Formula & Space group & Case & Method & Remark & Result \\
\hline
Al₂O₃ on (110) In₀.₅Ga₀.₅As & - & Ga atom (bonded to 4 As at 2.48 to 2.49 Å; 9.1 Å into the In0.5Ga0.5As from the interface) in a stack & r²SCAN ΔSCF on HSE06 geometries & atoms' shifts narrowly missed their lab check; one small model of the interface; the alloy is an ordered stand-in & Ga 2p BE shift (reference: mean peak position inside the In₀.₅Ga₀.₅As) 0.01 eV \\
AlN(101̄0) slab with 3.2 HF per nm² adsorbed on its originally bare surface & - & 0.93 nm² cell & r²SCAN+rVV10 & from a provisional projection & average F–Al ICOHP of added F bonded to 1 Al -7.64 eV; mean ICOBI per F–Al bond, added F with 1 Al neighbors 0.62 \\
HBr/anatase-TiO₂(101) (coverage 3.4 nm⁻², clean starting surface) & - & 1.16 nm² cell & rev-vdW-DF2//r²SCAN+rVV10 & - & ΔE_vac vs. the unmodified surface (referenced to the potential deep in the slab) 0.61 eV \\
low-density amorphous structure of InGaZnO₄ at 5.53 grams per cubic centimetre & - & O atom (bonded to 1 In and 3 Zn; 2.82 Å from the defect) at an O vacancy holding one H (charge -1; as H on metal; the missing O was bonded to 1 In, 1 Ga and 2 Zn; nearest metals Zn at 1.9 Å, Ga at 1.9 Å, In at 2.3 Å, Zn at 2.4 Å and Ga at 3.5 Å) & LAK on r²SCAN geometries & such values missed their lab check; a learned potential made the glass; it may ionize in a larger cell; metals trap two of the electrons, and in HSE06 such forms are almost never as stable as charge +1 & ¹⁷O quadrupole coupling C_Q (eQV_zz/h) 2.36 MHz \\
gas-phase ion-pair formation e⁻ + HfCl3(SMe) → HfCl2(SMe)⁺ (rearranged) + Cl⁻ + e⁻ & - & - & B2GP-PLYP-D3(BJ)//ωB97X-D3(BJ) & not checked against measurements & thermochemical threshold at 0 K 8.98 eV \\
Si & Fd-3m & ordered alloy with Sn on 1 of 16 Si sites, neutral Si15Sn cell of symmetry F-43m, in shear on (111) along [11-2], other stresses relaxed & r²SCAN & not checked against measurements; earlier instabilities weren't tested & ideal shear strength (first maximum of the true stress) 8.23 GPa; critical engineering shear strain at the stress peak 38.5 %; change in ideal shear strength relative to the pure host -13.0 % \\
formation of one Al adatom and one surface-bound acac ligand from Al(acac) adsorbed on Ru(101̄1) & - & acac: acetylacetonate & r²SCAN+rVV10//rev-vdW-DF2 & this method puts whole depositions too far uphill & ΔE_r (each adsorbed species calculated separately) 0.06 eV \\
second transition state in the aqueous oxidation of the Si-Si bond of Si(OH)3-SiH3 (a cluster model of silicon) by HO2⁻ & - & no further explicit waters, etchant at 1 mol/L, multistep oxidation; at this point: Si-O forms, Si-Si breaks, O-O breaks and H transfer & ωB97M-V/SMD//B3LYP-D4 & - & bond order (Wiberg) of the Si–Si linkage to the departing fragment 0.62; IAO charge on the central Si atom 1.64 e; q_IAO(leaving Si) 0.26 e \\